DFT results

| crystal | case | functional | remark | activation barrier for the back reaction starting from separately adsorbed products [eV] |
|---|---|---|---|---|
| decomposition of surface-bound CH$_3$CHCH$_2$ to surface-bound CH$_2$CHCH$_2$ and H on Si-terminated PtSi(011) (b < a < c) bearing an Si precoverage of 15.8 per nm² | 1.58 nm² surface supercell | optB88-vdW//rev-vdW-DF2 | the same calculation in rev-vdW-DF2 missed its lab check on clean surfaces' barriers; the surface itself rearranges; the layer rearranges into a lower form than its reference; an adsorbed state may be short-lived; the barrier may be too high, as the path starts above the reactants' lowest state; the search may have missed a lower arrangement of the layer | 1.85 |
| the reaction Si3H8* → SiH3SiH2* + SiH3* on Si-terminated C54-TiSi2(111) precovered with 4.4 CH3CH(CH3)O per nm² | 1.36 nm² cell | r²SCAN+rVV10//rev-vdW-DF2 | the same calculation in rev-vdW-DF2 missed its lab check on clean surfaces' barriers; the surface itself rearranges; the layer rearranges into a higher form than its reference, and a lower one may exist; an adsorbed state may be short-lived; the layer has a lower arrangement that the search missed; the saddle has no imaginary mode on a rigid slab; counts from the reactant's rearranged layer; the top may be too high, as its layer is in a higher form than the reactant's; the search may have missed a lower arrangement of the layer | 1.01 |
| SiH$_2$I$_2$* → SiHI$_2$* + H* step on Co/Si-terminated CoSi(100) carrying 0.6 preadsorbed 1,4-diisopropyl-1,4-diazabutadiene (iPr-dad) ligands per nm² | 1.56 nm² cell, iPr-dad: 1,4-diisopropyl-1,4-diazabutadiene | r²SCAN+rVV10//rev-vdW-DF2 | the same calculation in rev-vdW-DF2 missed its lab check on clean surfaces' barriers; an adsorbed state may be short-lived; the slab's lower magnetic state isn't used | 0.56 |
| the reaction SiH2I2* → SiH2I* + I* on Si-terminated TaSi2(10-12) precovered with 9.2 Cl per nm² | 1.53 nm² cell | optB88-vdW//rev-vdW-DF2 | the same calculation in rev-vdW-DF2 missed its lab check on clean surfaces' barriers; the surface itself rearranges; the layer rearranges into a higher form than its reference, and a lower one may exist; the layer has a lower arrangement that the search missed; the barrier may be too high, as the path starts above the reactants' lowest state; counts from the reactant's rearranged layer; the top may be too high, as its layer is in a higher form than the reactant's; may include a further rebuilding of the surface; the layer is metastable; DFT didn't follow the whole path | 1.54 |
| reaction H2* → 2 H* on Al-terminated Al3Ti(110) precovered with 21.4 H per nm² | 1.4 nm² surface supercell | optB88-vdW//rev-vdW-DF2 | the same calculation in rev-vdW-DF2 missed its lab check on clean surfaces' barriers; the surface itself rearranges; the barrier may be too high, as the path starts above the reactants' lowest state; the layer rearranges into a higher form than its reference, and a lower one may exist; DFT didn't follow the whole path | 1.42 |
| SiH$_4$(ads) → SiH$_3$(ads) + H(ads) on Si-terminated IrSi(011), axes b < a < c, at an F precoverage of 5.7 nm⁻² | 1.57 nm² surface supercell | optB88-vdW//rev-vdW-DF2 | the same calculation in rev-vdW-DF2 missed its lab check on clean surfaces' barriers; the surface itself rearranges; an adsorbed state may be short-lived; the layer rearranges into a lower form than its reference; the layer has a lower arrangement that the search missed; the saddle has no imaginary mode on a rigid slab | 0.96 |
| elementary step SiH$_3$CH$_3$* → SiH$_2$CH$_3$* + H* on the Si termination of CoSi$_2$(111) at 5.4 nm⁻² Co precoverage | 1.12 nm² surface supercell | r²SCAN+rVV10//rev-vdW-DF2 | the same calculation in rev-vdW-DF2 missed its lab check on clean surfaces' barriers; may include the slab's own magnetism; the saddle has no imaginary mode on a rigid slab; the top lies below the separated reactants or products | 1.07 |
| reaction Ir(cyclo[CCH2CH2CHCHCH2CH2CH])(MeCp)* → Ir(MeCp)* + cyclo[CCH2CH2CHCHCH2CH2CH]* on Ir(111) precovered with 3.7 N per nm² | 1.61 nm² surface supercell | r²SCAN+rVV10//rev-vdW-DF2 | the same calculation in rev-vdW-DF2 missed its lab check on clean surfaces' barriers; DFT didn't follow the whole path | 2.32 |
| surface reaction H$_2$O$_2$(ads) + O(ads) → OOH(ads) + OH(ads) on Mo(110) bearing 10.7 preadsorbed O per nm² | 1.12 nm² surface supercell | rev-vdW-DF2 | this method missed its lab check on clean surfaces' barriers; a bond is so stretched that an adsorbate may be little more than its pieces; a pose with a barely broken bond is lower; includes a transfer of charge that depends on the cell, and is probably overstated; an adsorbed state may be short-lived; the layer has a lower arrangement that the search missed; the layer rearranges into a higher form than its reference, and a lower one may exist; only an estimate, as no saddle converged | 1.17 |
| SiHCl$_3$* → SiHCl$_2$* + Cl* step on Si-terminated NbSi$_2$(10$\bar{1}$2) at a N(CH$_3$)$_2$ precoverage of 3.9 nm⁻² | 1.53 nm² surface supercell | rev-vdW-DF2 | this method missed its lab check on clean surfaces' barriers; the surface itself rearranges; the layer rearranges into a higher form than its reference, and a lower one may exist; the barrier may be too low, as DFT didn't follow the whole path | 1.54 |